Relaxed structures from a DFT study of an O vacancy near the interface of amorphous La2O3 on amorphous HfO2

They can include metastable forms and reference structures, such as a clean host or a free molecule. Learned potentials proposed many of the starting structures, and made any amorphous part.

A periodic cell (Hf40La36O133, charge +2), relaxed in r2SCAN:
209
Lattice="11 0 0 0 11 0 0 0 24.8596" pbc="T T T"
La 2.005 9.149 0.117
La 1.205 4.687 0.281
O 4.434 6.137 0.295
Hf 9.662 7.129 0.343
O 8.265 2.156 0.382
O 0.595 7.354 0.845
La 7.581 10.533 0.934
La 4.449 1.983 0.965
O 0.819 10.847 0.97
La 7.623 4.345 1.438
O 0.273 3.044 1.52
O 8.909 8.529 1.501
O 5.949 8.529 1.598
O 9.483 5.678 1.774
O 2.886 8.508 2.137
O 5.851 0.557 2.296
O 3.666 3.677 2.385
La 4.03 5.889 2.77
O 6.351 5.685 3.047
La 0.68 0.755 3.079
La 0.705 7.963 3.276
La 4.569 9.689 3.332
O 9.405 0.184 3.409
La 7.704 7.638 3.423
O 8.141 3.467 3.555
La 10.575 4.268 3.68
O 1.558 5.879 3.801
O 3.105 0.471 3.987
La 7.481 1.258 4.002
O 9.716 7.778 4.547
O 0.818 9.946 4.533
O 0.926 2.587 4.59
La 3.428 2.732 4.591
O 6.554 9.27 4.602
O 4.28 4.936 5.036
O 5.699 2.213 5.301
La 6.601 4.488 5.322
O 3.705 8.352 5.33
La 9.72 10.065 5.708
O 10.017 4.398 5.902
O 7.348 6.583 5.947
La 2.537 10.542 6.148
O 8.229 0.838 6.208
La 2.51 6.289 6.184
La 9.652 6.567 6.681
O 0.797 7.776 6.688
La 5.651 8.111 6.677
O 2.809 2.003 6.835
La 0.437 2.68 6.964
O 0.408 10.997 7.202
La 6.333 1.211 7.416
O 4.734 10.253 7.419
O 1.662 4.596 7.681
O 6.374 3.597 7.83
O 4.268 6.175 7.802
O 9.139 8.818 7.763
La 3.902 3.603 8.261
La 0.514 9.014 8.58
O 9.617 5.967 8.999
O 5.881 8.119 9.224
O 0.332 2.505 9.402
O 4.568 1.545 9.494
La 7.635 4.84 9.511
O 7.206 0.1 9.573
La 4.627 10.153 9.726
La 8.045 8.879 9.804
O 2.255 10.328 9.815
La 0.668 5.109 9.941
O 1.845 7.224 9.908
La 4.095 6.599 10.077
La 9.613 1.002 10.171
O 2.871 4.058 10.356
O 10.239 9.651 10.445
O 8.526 3.074 10.497
La 2.095 1.502 10.577
O 5.805 4.266 11.07
La 6.25 1.938 11.298
O 3.952 8.579 11.601
O 7.916 5.878 11.761
La 1.402 8.854 11.756
O 8.39 1.083 12.186
O 0.103 1.385 12.158
O 3.812 1.589 12.277
O 10.873 7.098 12.293
O 7.596 9.454 12.321
O 0.952 4.653 12.404
O 4.372 5.898 12.432
La 3.14 3.86 12.815
Hf 6.357 5.187 12.839
La 9.584 3.225 12.865
La 8.732 7.619 13.091
O 2.02 10.691 13.214
O 7.168 3.308 13.291
Hf 4.248 7.705 13.399
O 6.011 0.779 13.571
O 2.233 7.524 13.603
Hf 7.983 10.876 13.639
O 6.258 7.192 13.669
Hf 0.769 6.169 13.814
Hf 3.857 0.382 13.963
Hf 0.396 0.591 14.088
O 9.856 9.898 14.101
O 4.443 9.471 14.43
O 5.246 4.379 14.488
O 9.63 1.593 14.554
O 1.388 2.27 14.58
O 10.593 4.55 14.689
O 7.919 5.826 14.811
Hf 6.288 2.445 14.944
O 2.397 5.031 14.866
O 4.194 2.011 15.022
O 10.335 7.244 14.989
O 7.666 8.979 15.412
O 4.485 7.075 15.493
O 7.518 0.767 15.641
Hf 6.602 7.127 15.757
Hf 1.134 3.69 15.938
O 2.751 10.886 15.909
O 8.064 3.335 16.044
Hf 9.739 8.932 16.045
Hf 4.14 4.888 16.127
Hf 9.396 5.408 16.141
O 0.005 0.003 16.158
Hf 3.981 9.121 16.424
O 5.156 0.057 16.506
Hf 9.303 1.44 16.656
O 5.451 3.02 16.855
O 2.91 3.428 16.854
O 0.407 5.664 16.864
O 8.685 7.178 17.017
O 10.693 2.91 17.144
Hf 6.855 10.272 17.056
Hf 3.775 1.528 17.16
O 5.951 5.575 17.2
O 2.254 8.374 17.165
O 5.795 8.463 17.224
O 8.858 10.428 17.415
Hf 1.46 10.337 17.538
O 3.351 6.036 17.631
O 10.869 8.909 17.722
Hf 7.111 3.658 17.855
O 1.858 1.367 18.036
O 8.769 4.87 18.045
O 7.897 1.8 18.18
Hf 1.431 6.613 18.275
O 3.504 10.3 18.269
O 1.426 4.506 18.994
Hf 4.85 6.258 18.96
O 6.277 10.324 19.002
O 10.126 1.036 19.085
O 4.622 1.684 19.133
Hf 0.585 2.623 19.148
Hf 8.898 6.506 19.187
O 8.489 8.493 19.213
Hf 9.873 9.992 19.319
O 10.866 6.939 19.648
O 0.948 10.282 19.562
O 6.863 6.505 19.651
O 4.473 4.558 19.821
O 7.049 3.412 19.857
Hf 4.489 10.783 19.941
O 2.724 6.645 20.081
O 4.798 7.95 20.078
Hf 6.708 8.62 20.159
Hf 8.45 1.839 20.326
O 9.948 3.275 20.309
O 1.721 2.595 20.832
Hf 5.271 2.832 20.771
Hf 2.438 4.677 20.798
O 8.51 10.742 20.787
O 10.354 9.097 21.247
O 3.179 9.65 21.182
O 9.077 5.843 21.285
O 5.763 9.946 21.416
O 0.659 5.19 21.517
Hf 1.238 9.93 21.478
O 6.724 1.668 21.624
O 4.138 1.052 21.653
Hf 3.622 7.643 21.834
O 7.594 7.946 21.818
Hf 10.832 7.008 21.935
O 3.737 3.501 21.999
Hf 10.117 4.014 22.267
O 6.138 4.226 22.301
O 9.104 2.164 22.42
O 1.552 8.107 22.433
Hf 7.376 5.935 22.493
Hf 8.597 9.568 22.545
O 2.999 5.841 22.583
O 1.095 0.418 22.706
O 5.399 6.676 22.687
Hf 2.482 2.005 22.786
Hf 5.003 10.686 23.118
O 0.644 3.102 23.37
O 8.403 4.372 23.429
O 9.734 8.085 23.382
Hf 7.286 2.549 23.462
Hf 4.516 4.779 23.567
O 10.601 5.728 23.669
O 4.125 8.804 23.669
O 6.709 9.422 23.858
O 9.094 10.703 24.025
O 3.383 0.579 24.125
O 6.076 0.971 24.19
O 3.082 3.389 24.342
O 7.453 6.616 24.455
La 10.501 1.411 24.611
Hf 5.71 7.732 24.66
O 5.854 3.619 24.765

A periodic cell (Hf40La36O133), relaxed in r2SCAN:
209
Lattice="11 0 0 0 11 0 0 0 24.8596" pbc="T T T"
La 1.984 9.156 0.097
La 1.223 4.7 0.289
O 4.446 6.151 0.301
Hf 9.665 7.106 0.339
O 8.288 2.174 0.359
O 0.593 7.333 0.853
La 7.624 10.547 0.938
O 0.705 10.811 0.871
La 4.356 1.928 1.097
O 0.317 3.023 1.489
La 7.573 4.341 1.473
O 8.891 8.512 1.462
O 5.92 8.558 1.59
O 9.489 5.627 1.73
O 2.885 8.528 2.073
O 5.997 0.597 2.278
O 3.727 3.777 2.377
La 4.033 5.992 2.846
La 0.708 0.798 2.955
O 3.205 0.806 3.135
O 6.365 5.705 3.076
La 0.763 7.957 3.295
La 4.558 9.767 3.257
O 9.421 0.142 3.375
La 7.703 7.681 3.421
O 8.136 3.454 3.546
La 10.588 4.268 3.668
O 1.557 5.868 3.778
La 7.518 1.229 4.041
O 0.944 2.566 4.548
La 3.45 2.735 4.539
O 9.74 7.814 4.494
O 6.593 9.333 4.519
O 1.016 10.015 4.469
O 4.255 4.899 5.044
O 3.869 8.147 4.986
O 5.771 2.267 5.339
La 6.591 4.517 5.308
La 9.828 10.058 5.682
O 9.989 4.38 5.856
O 7.338 6.65 5.892
O 8.485 0.933 6.225
La 2.546 10.53 6.186
La 2.564 6.356 6.264
O 0.722 7.715 6.558
La 5.628 8.151 6.56
La 9.636 6.56 6.657
O 2.765 1.948 6.765
La 0.409 2.654 6.926
O 0.5 10.942 7.191
La 6.656 1.309 7.494
O 1.632 4.572 7.631
O 9.207 8.808 7.674
O 4.279 5.93 7.839
O 3.215 9 7.789
O 6.405 3.628 7.904
La 3.905 3.528 8.196
La 0.652 8.924 8.554
O 9.607 5.909 8.97
O 5.906 8.019 9.189
O 0.346 2.507 9.377
O 4.516 1.421 9.481
La 4.38 10.025 9.488
O 7.383 0.279 9.584
La 7.638 4.825 9.567
La 7.991 8.989 9.614
La 0.657 5.052 9.906
O 1.78 7.168 9.937
La 4.061 6.606 10.003
O 2.08 10.406 10.032
La 9.688 0.96 10.24
O 2.898 4.06 10.315
O 10.224 9.576 10.425
O 8.544 3.041 10.541
La 2.111 1.557 10.63
O 5.811 4.198 11.136
La 6.235 1.855 11.285
O 3.933 8.605 11.573
La 1.349 8.874 11.775
O 8.043 5.655 11.912
O 0.078 1.446 12.19
O 8.394 1.042 12.292
O 3.808 1.644 12.324
O 10.865 7.08 12.311
O 7.523 9.381 12.252
O 0.985 4.663 12.403
O 4.401 5.922 12.395
La 3.177 3.913 12.777
La 9.494 3.282 12.86
Hf 6.351 5.139 12.879
La 8.734 7.578 13.026
O 7.126 3.242 13.336
Hf 4.262 7.732 13.348
O 1.976 10.691 13.251
O 5.959 0.724 13.586
O 2.259 7.509 13.6
Hf 7.851 10.752 13.607
O 6.272 7.173 13.654
Hf 0.785 6.168 13.813
Hf 3.792 0.402 13.976
Hf 0.336 0.627 14.072
O 9.807 9.956 14.083
O 4.426 9.488 14.422
O 5.237 4.382 14.508
O 1.514 2.214 14.573
O 9.773 1.792 14.674
O 10.609 4.573 14.689
O 7.92 5.813 14.839
O 2.401 5.02 14.875
Hf 6.284 2.389 14.978
O 10.332 7.276 14.974
O 4.211 2.003 15.064
O 7.658 8.986 15.385
O 4.499 7.093 15.483
O 7.566 0.758 15.61
Hf 6.604 7.122 15.747
Hf 1.135 3.635 15.869
O 2.779 10.883 15.937
Hf 9.746 8.961 16.02
O 8.049 3.328 16.075
Hf 4.128 4.878 16.138
O 0.015 10.967 16.143
Hf 9.418 5.433 16.154
Hf 3.996 9.118 16.415
O 5.188 0.08 16.526
Hf 9.316 1.47 16.676
O 5.437 3.034 16.884
O 2.887 3.428 16.867
O 0.408 5.694 16.867
O 8.69 7.199 17.016
Hf 6.869 10.276 17.064
Hf 3.775 1.531 17.175
O 10.72 2.94 17.164
O 5.947 5.582 17.207
O 2.268 8.378 17.159
O 5.813 8.471 17.223
O 8.866 10.435 17.414
Hf 1.469 10.326 17.532
O 3.358 6.047 17.633
O 10.87 8.91 17.712
Hf 7.104 3.677 17.863
O 1.858 1.357 18.041
O 8.772 4.886 18.048
O 7.88 1.806 18.188
Hf 1.433 6.606 18.279
O 3.519 10.296 18.279
O 1.438 4.533 19.007
Hf 4.848 6.262 18.967
O 6.284 10.33 19.007
O 10.133 1.049 19.06
O 4.624 1.689 19.147
Hf 0.603 2.645 19.14
Hf 8.901 6.525 19.184
O 8.487 8.508 19.211
Hf 9.877 10.004 19.308
O 6.863 6.513 19.64
O 10.868 6.954 19.646
O 0.95 10.28 19.555
O 4.478 4.559 19.826
O 7.058 3.426 19.869
Hf 4.495 10.788 19.95
O 2.743 6.647 20.093
O 4.8 7.958 20.079
Hf 6.704 8.624 20.157
Hf 8.455 1.851 20.331
O 9.964 3.283 20.297
O 1.746 2.611 20.821
Hf 5.278 2.84 20.785
Hf 2.446 4.685 20.821
O 8.521 10.756 20.777
O 10.355 9.103 21.241
O 3.182 9.654 21.182
O 9.076 5.852 21.276
O 5.773 9.954 21.421
O 0.659 5.21 21.502
Hf 1.242 9.934 21.469
O 6.729 1.671 21.626
O 4.145 1.058 21.662
Hf 3.628 7.638 21.848
O 7.591 7.941 21.806
Hf 10.828 7.022 21.934
O 3.746 3.506 22.016
Hf 10.118 4.033 22.256
O 6.132 4.23 22.305
O 9.106 2.185 22.402
O 1.552 8.111 22.429
Hf 7.369 5.935 22.493
Hf 8.587 9.568 22.536
O 2.997 5.841 22.605
O 1.09 0.444 22.663
O 5.395 6.678 22.682
Hf 2.498 2.009 22.796
Hf 5.008 10.697 23.132
O 0.661 3.129 23.343
O 8.405 4.383 23.412
O 9.73 8.095 23.382
Hf 7.269 2.554 23.484
Hf 4.525 4.763 23.614
O 10.607 5.739 23.654
O 4.127 8.806 23.663
O 6.715 9.425 23.849
O 9.075 10.741 23.973
O 3.36 0.562 24.118
O 6.064 0.977 24.202
O 3.086 3.377 24.362
O 7.444 6.618 24.446
La 10.489 1.435 24.549
Hf 5.708 7.741 24.659
O 5.861 3.614 24.768

A periodic cell (Hf40La36O133, charge +1, net moment 1 μB), relaxed in r2SCAN:
209
Lattice="11 0 0 0 11 0 0 0 24.8596" pbc="T T T"
La 1.999 9.131 0.12
La 1.204 4.676 0.301
O 4.433 6.136 0.29
Hf 9.666 7.113 0.347
O 8.267 2.152 0.377
O 0.595 7.337 0.856
La 7.593 10.526 0.944
O 0.82 10.841 0.948
La 4.437 1.975 0.986
La 7.609 4.342 1.449
O 0.282 3.026 1.516
O 8.897 8.513 1.486
O 5.945 8.536 1.586
O 9.491 5.647 1.755
O 2.894 8.495 2.117
O 5.878 0.571 2.279
O 3.653 3.691 2.37
La 4.021 5.909 2.791
O 6.347 5.683 3.034
La 0.695 0.748 3.064
La 0.73 7.942 3.309
La 4.572 9.702 3.311
O 9.409 0.169 3.361
La 7.696 7.644 3.43
O 8.138 3.464 3.548
La 10.571 4.261 3.692
O 1.568 5.859 3.808
O 3.118 0.51 3.876
La 7.498 1.247 4.002
O 9.716 7.767 4.518
O 0.854 9.94 4.526
O 0.917 2.576 4.579
La 3.424 2.743 4.584
O 6.587 9.32 4.57
O 4.277 4.94 5.018
O 3.754 8.315 5.222
O 5.716 2.232 5.286
La 6.589 4.49 5.323
La 9.75 10.051 5.703
O 9.986 4.371 5.895
O 7.324 6.614 5.886
La 2.576 10.553 6.145
O 8.32 0.868 6.188
La 2.539 6.31 6.237
O 0.727 7.695 6.633
La 5.651 8.158 6.639
La 9.621 6.549 6.675
O 2.791 1.978 6.803
La 0.427 2.654 6.955
O 0.448 10.969 7.183
O 4.881 10.367 7.272
La 6.419 1.215 7.418
O 1.646 4.577 7.669
O 9.128 8.812 7.726
O 6.399 3.578 7.844
O 4.313 5.99 7.831
La 3.897 3.563 8.269
La 0.57 8.967 8.551
O 9.579 5.943 8.99
O 5.895 8.117 9.172
O 0.331 2.49 9.394
O 4.536 1.491 9.506
La 7.609 4.814 9.525
O 7.277 0.132 9.551
La 4.499 10.104 9.589
La 8.04 8.892 9.765
La 0.631 5.072 9.925
O 1.76 7.193 9.938
O 2.157 10.368 9.926
La 4.041 6.649 10.005
La 9.623 0.977 10.171
O 2.856 4.06 10.351
O 10.238 9.625 10.429
O 8.561 3.073 10.515
La 2.072 1.512 10.643
O 5.794 4.195 11.1
La 6.224 1.868 11.292
O 3.928 8.609 11.591
O 7.917 5.83 11.788
La 1.351 8.862 11.757
O 8.38 1.068 12.193
O 0.079 1.382 12.18
O 3.812 1.621 12.312
O 10.836 7.087 12.311
O 7.591 9.445 12.329
O 0.935 4.642 12.4
O 4.381 5.914 12.382
La 3.152 3.9 12.775
Hf 6.341 5.159 12.834
La 9.55 3.22 12.855
La 8.707 7.604 13.092
O 2.005 10.697 13.226
O 7.155 3.284 13.31
Hf 4.236 7.712 13.362
O 6.001 0.756 13.586
O 2.228 7.498 13.587
Hf 7.974 10.864 13.644
O 6.242 7.178 13.667
Hf 0.753 6.156 13.806
Hf 3.842 0.378 13.965
Hf 0.378 0.588 14.1
O 9.847 9.884 14.115
O 4.426 9.462 14.431
O 5.223 4.37 14.484
O 9.611 1.584 14.566
O 1.381 2.251 14.599
O 10.582 4.541 14.694
O 7.903 5.817 14.828
O 2.386 5.02 14.867
O 4.191 1.989 15.048
Hf 6.277 2.427 14.952
O 10.322 7.231 14.998
O 7.652 8.961 15.422
O 4.468 7.066 15.484
O 7.503 0.754 15.655
Hf 6.575 7.113 15.75
Hf 1.124 3.68 15.934
O 2.742 10.873 15.92
O 8.054 3.321 16.054
Hf 4.122 4.879 16.122
Hf 9.389 5.404 16.145
Hf 9.727 8.915 16.052
O 10.995 0 16.171
Hf 3.969 9.106 16.42
O 5.145 0.035 16.521
Hf 9.292 1.432 16.66
O 5.442 3.012 16.864
O 2.899 3.419 16.859
O 0.399 5.656 16.872
O 8.691 7.173 17.032
Hf 6.846 10.251 17.058
Hf 3.767 1.518 17.164
O 10.688 2.9 17.151
O 5.939 5.566 17.198
O 2.241 8.364 17.165
O 5.778 8.443 17.229
O 8.848 10.419 17.424
Hf 1.453 10.328 17.543
O 3.343 6.029 17.631
O 10.861 8.903 17.728
Hf 7.103 3.649 17.859
O 1.852 1.357 18.045
O 8.76 4.862 18.048
O 7.894 1.796 18.192
Hf 1.424 6.606 18.277
O 3.493 10.284 18.279
O 1.422 4.5 18.998
Hf 4.843 6.25 18.957
O 6.271 10.31 19.005
O 10.122 1.028 19.098
O 4.619 1.674 19.137
Hf 0.58 2.617 19.15
Hf 8.893 6.501 19.187
O 8.482 8.487 19.22
Hf 9.865 9.986 19.325
O 6.856 6.497 19.649
O 0.941 10.272 19.567
O 10.861 6.932 19.65
O 4.47 4.55 19.82
O 7.045 3.408 19.863
Hf 4.482 10.773 19.943
O 2.719 6.637 20.082
O 4.791 7.94 20.078
Hf 6.701 8.609 20.163
Hf 8.447 1.834 20.333
O 9.945 3.272 20.312
O 1.718 2.589 20.833
Hf 5.268 2.824 20.775
Hf 2.435 4.669 20.801
O 8.503 10.734 20.794
O 3.171 9.641 21.18
O 9.073 5.836 21.287
O 10.349 9.088 21.251
O 5.755 9.935 21.419
O 0.655 5.183 21.514
Hf 1.233 9.921 21.482
O 6.719 1.66 21.627
O 4.134 1.043 21.654
Hf 3.62 7.635 21.836
O 7.59 7.935 21.818
Hf 10.826 7 21.938
O 3.734 3.493 22
Hf 10.116 4.008 22.272
O 6.132 4.219 22.303
O 9.101 2.158 22.421
O 1.548 8.098 22.434
Hf 7.371 5.926 22.494
O 2.996 5.833 22.582
Hf 8.59 9.557 22.552
O 1.093 0.415 22.701
O 5.394 6.67 22.681
Hf 2.48 1.999 22.79
Hf 5.003 10.684 23.122
O 0.643 3.096 23.371
O 8.401 4.366 23.426
O 9.729 8.073 23.384
Hf 7.282 2.542 23.47
Hf 4.512 4.772 23.575
O 10.603 5.719 23.668
O 4.124 8.799 23.666
O 6.712 9.418 23.852
O 9.097 10.697 24.022
O 3.381 0.575 24.125
O 6.074 0.965 24.192
O 3.079 3.383 24.343
O 7.446 6.606 24.451
La 10.499 1.405 24.613
Hf 5.708 7.728 24.658
O 5.848 3.608 24.766

A periodic cell (Hf40La36O133, charge -1, net moment 1 μB), relaxed in r2SCAN:
209
Lattice="11 0 0 0 11 0 0 0 24.8596" pbc="T T T"
La 1.972 9.18 0.099
La 1.209 4.723 0.271
O 4.42 6.159 0.322
Hf 9.656 7.126 0.348
O 8.261 2.189 0.386
O 0.582 7.354 0.87
La 7.595 10.561 0.922
O 0.667 10.818 0.867
La 4.351 1.938 1.095
O 0.314 3.037 1.501
La 7.556 4.369 1.466
O 8.868 8.531 1.469
O 5.899 8.555 1.623
O 9.477 5.643 1.741
O 2.859 8.584 2.096
O 5.989 0.592 2.302
O 3.788 3.774 2.412
La 0.72 0.798 2.946
La 4.032 6.01 2.883
O 3.196 0.816 3.087
O 6.37 5.715 3.102
La 0.77 7.955 3.309
La 4.551 9.789 3.288
O 9.444 0.159 3.403
La 7.691 7.704 3.418
O 8.136 3.471 3.538
La 10.595 4.266 3.647
O 1.554 5.861 3.769
La 7.537 1.247 4.022
O 0.96 2.567 4.538
La 3.471 2.712 4.538
O 9.731 7.823 4.485
O 1.023 10.023 4.484
O 6.648 9.377 4.575
O 3.957 8.011 4.919
O 4.258 4.88 5.072
O 5.786 2.286 5.33
La 6.6 4.519 5.291
La 9.801 10.064 5.684
O 9.982 4.364 5.845
O 7.339 6.64 5.906
O 8.464 0.942 6.222
La 2.488 10.489 6.234
La 2.614 6.35 6.304
O 0.752 7.727 6.525
La 9.656 6.552 6.621
La 5.671 8.171 6.56
O 2.778 1.896 6.754
La 0.429 2.637 6.896
O 0.457 10.91 7.222
La 6.586 1.258 7.449
O 1.645 4.541 7.614
O 9.186 8.797 7.661
O 3.305 8.887 7.741
O 4.295 5.822 7.889
O 6.445 3.52 8.024
La 3.883 3.482 8.224
La 0.59 8.836 8.576
O 9.67 5.983 8.925
O 0.511 2.418 9.308
O 5.923 7.939 9.254
O 7.465 0.426 9.543
O 4.485 1.295 9.495
La 4.357 9.882 9.511
La 7.714 4.87 9.585
La 7.959 9.075 9.591
La 0.59 4.938 9.922
La 4.037 6.505 10.048
O 1.755 7.105 9.953
O 2.081 10.295 9.997
La 9.744 1.023 10.184
O 2.91 4.017 10.357
O 10.204 9.588 10.394
O 9.104 3.37 10.525
La 2.163 1.456 10.649
O 5.876 4.168 11.121
La 6.152 1.833 11.275
O 3.903 8.544 11.59
O 7.951 5.804 11.84
La 1.321 8.829 11.785
O 8.365 1.192 12.125
O 0.128 1.403 12.168
O 3.856 1.634 12.337
O 10.822 7.066 12.333
O 7.586 9.552 12.254
O 0.948 4.638 12.43
O 4.384 5.861 12.427
La 9.565 3.292 12.86
La 3.129 3.868 12.855
Hf 6.364 5.148 12.879
La 8.682 7.684 13.01
O 2.047 10.717 13.195
O 7.154 3.277 13.332
Hf 4.226 7.684 13.379
O 6.014 0.754 13.585
O 2.211 7.491 13.619
Hf 8.023 10.951 13.582
O 6.245 7.205 13.652
Hf 0.736 6.148 13.834
Hf 3.874 0.365 13.997
O 9.849 9.868 14.006
Hf 0.424 0.607 14.072
O 4.416 9.438 14.434
O 9.592 1.527 14.49
O 5.23 4.368 14.521
O 1.339 2.287 14.647
O 10.593 4.538 14.738
O 7.869 5.79 14.795
O 2.38 5.023 14.911
O 4.186 2.01 15.046
Hf 6.273 2.43 14.964
O 10.277 7.223 14.98
O 7.652 8.984 15.396
O 4.474 7.039 15.485
O 7.505 0.758 15.644
Hf 6.59 7.127 15.747
O 2.743 10.908 15.889
O 8.086 3.308 16.035
Hf 1.124 3.708 16.029
Hf 9.729 8.934 16
Hf 9.353 5.427 16.126
O 10.972 10.916 16.056
Hf 4.135 4.903 16.158
Hf 3.946 9.134 16.438
O 5.158 0.047 16.483
Hf 9.315 1.401 16.572
O 5.49 2.971 16.894
O 2.927 3.417 16.887
O 0.373 5.66 16.895
O 8.602 7.172 16.989
Hf 6.855 10.252 17.042
Hf 3.756 1.503 17.182
O 10.698 2.814 17.193
O 5.937 5.569 17.218
O 2.249 8.344 17.165
O 5.771 8.46 17.212
O 8.873 10.446 17.408
Hf 1.397 10.327 17.543
O 10.859 8.763 17.649
O 3.333 6.039 17.66
Hf 7.16 3.604 17.871
O 8.758 4.881 18.035
O 1.833 1.355 18.071
O 8.075 1.814 18.222
Hf 1.396 6.67 18.28
O 3.508 10.316 18.256
O 1.407 4.511 19.011
Hf 4.85 6.276 18.972
O 6.242 10.346 18.976
O 4.594 1.684 19.156
Hf 0.552 2.606 19.215
Hf 8.873 6.523 19.184
O 8.482 8.497 19.179
Hf 9.953 9.968 19.274
O 10.23 1.006 19.578
O 1.055 10.055 19.551
O 6.856 6.526 19.666
O 10.839 6.962 19.669
O 7.019 3.371 19.858
O 4.462 4.585 19.852
Hf 4.456 10.782 19.956
O 2.707 6.679 20.095
O 4.805 7.978 20.087
Hf 6.728 8.678 20.158
O 9.9 3.368 20.313
Hf 8.463 1.806 20.411
Hf 5.253 2.84 20.793
Hf 2.422 4.701 20.803
O 8.387 10.661 20.771
O 1.725 2.625 20.855
O 3.179 9.676 21.246
O 9.054 5.882 21.299
O 10.331 9.117 21.268
O 5.74 9.978 21.421
O 0.648 5.23 21.524
Hf 1.212 9.941 21.489
O 4.117 1.078 21.667
O 6.694 1.679 21.679
Hf 3.614 7.659 21.845
O 7.557 7.956 21.828
Hf 10.809 7.042 21.939
O 3.722 3.527 22.024
Hf 10.094 4.057 22.256
O 6.114 4.249 22.302
O 9.095 2.189 22.43
O 1.537 8.125 22.448
Hf 7.348 5.954 22.505
Hf 8.571 9.575 22.529
O 2.982 5.862 22.61
O 1.071 0.475 22.677
O 5.375 6.692 22.707
Hf 2.477 2.023 22.807
Hf 4.981 10.704 23.134
O 0.639 3.152 23.358
O 8.383 4.393 23.422
O 9.716 8.103 23.399
Hf 7.239 2.569 23.504
Hf 4.502 4.784 23.606
O 10.587 5.754 23.674
O 4.109 8.813 23.686
O 6.677 9.435 23.868
O 9.038 10.771 23.967
O 3.339 0.569 24.131
O 6.035 0.984 24.228
O 3.071 3.394 24.377
La 10.467 1.451 24.547
O 7.423 6.627 24.468
Hf 5.681 7.749 24.679
O 5.846 3.634 24.766
